Calculated properties

Crystal & Symmetry & Method & Remark & Magnetic moment per atom [μ_B/atom] \\
\hline
Cu1 Hf1 Nb2 & P4$_{2}$/mmc, #131 & r2SCAN & - & 0.0 \\
S4 Se2 W3 & P$\bar{3}$m1, #164 & r²SCAN+D4 & - & 0.0 \\
MgPtO3 & R-3 & r2SCAN & - & 0.0 \\
O7 P2 Sn1 & P2$_{1}$2$_{1}$2$_{1}$, #19 & HSE06 & - & 0.0 \\
B1 C3 Sc2 Zr1 & P4/mmm, #123 & PBEsol & - & 0.0 \\
Cu1 Si1 Te3 & P$\bar{3}$1m, #162 & rev-vdW-DF2 & - & 0.0 \\
Te4 V1 & P4/mcc, #124 & r²SCAN+rVV10 & - & 0.0 \\
Cu1 P2 Sc1 Zn1 & P3m1, #156 & HSE06 & - & 0.0 \\
Mn2As & P4/nmm & r2SCAN & the magnetic order is undecided & 0.0 \\
Ag1 Mn1 O4 & I4$_{1}$/a, #88 & r2SCAN & - & 0.0 \\
Ag2 Zr1 & P6/mmm, #191 & r2SCAN & - & 0.0 \\
P6 Pt4 Sr1 & C2/c, #15 & r2SCAN & - & 0.0 \\
Ba8O7 & Fm-3m & r²SCAN+rVV10 & the magnetic order is undecided & 0.1 \\
SnTa2TeO10 & P1 & r2SCAN & - & 0.0 \\
Ba1 Os2 Si2 & Fddd, #70 & revTPSS & - & 0.0 \\
Ca1 Fe1 Li1 Mg1 O4 & P2$_{1}$/m, #11 & r²SCAN+U+rVV10 & - & 0.0 \\